DFT results

formula & space group & case & functional & shortest Bi–Bi distance [Å] \\
\hline
monoclinic Rh$_9$BiP$_5$ (rhodium bismuth phosphide) & P2 & widely separated impurity pair & PBEsol & 4.920 \\